First-principles data

crystal	space group	system	theory	remark	E_surf [J m-2]	expt.
Ti2Se	C2/m	(100) surface, 6.9 Å film	DFT-LDA	doubtful: it includes the strain energy of another functional's geometry	1.11	-
HfNH	F-43m	(110) surface, 8.7 Å film	DFT (PBEsol)	-	1.64	-
FeAuZn	P4/nmm	(101) surface, 11.3 Å film	hybrid DFT (HSE06)	doubtful: it includes the strain energy of another functional's geometry	1.24	-
Al2 Ga2 N3 P1(11-20) surface	No. 160	6.5 Å thick layer	PET-OMat-S (machine-learned potential)	-	0.96	-
theta-aluminum(III) oxide(100) surface	No. 12	17.2 Å thick layer	DFT (r2SCAN)	-	0.81	Al2O3 (phase not stated): mean surface energy = 0.905 J/m² (face)
Al1 Pd1 Rh1 Zn1(110) surface	No. 99	4.3 Å thick layer	DFT (r2SCAN)	-	1.73	-
Al4 Ni1 Pt1 Ru2(110) surface	No. 123	4.3 Å thick layer	HSE12	doubtful: it includes the strain energy of another functional's geometry	2.33	-
Hf2 N4 Nb1 V1(010) surface	No. 8	6.2 Å thick layer	DFT (r2SCAN)	-	2.68	-
Ir1 Ni1 O4(110) surface	No. 109	4.4 Å thick layer	DFT-LDA	doubtful: it includes the strain energy of another functional's geometry	2.06	-
MoRh3Al2	P4/mmm	(110) surface, 8.1 Å film	r2SCAN+rVV10	-	2.66	-
YIr3	C2/m	(100) surface, 4.3 Å film	PET-OMAD-S (machine-learned potential)	-	2.04	-
HgAlSCl	P3m1	(11-20) surface, 9.1 Å film	MACE-MPA-0 (machine-learned potential)	-	0.16	-
Ga5 Mn2(100) surface	No. 127	4.3 Å thick layer	DFT (PBEsol)	-	1.40	-
ordered GeSe0.5Te0.5(11-20) surface	No. 160	8.2 Å thick layer	DFT (r2SCAN)	-	0.25	-
La2Rh2Zn	C2/c	(001) surface, 3.8 Å film	HISS	doubtful: it includes the strain energy of another functional's geometry	1.13	-
Cs1 In1 P2 Zn1(010) surface	No. 12	4.2 Å thick layer	r2SCAN+D4+SOC	doubtful: it includes the strain energy of another functional's geometry	0.48	-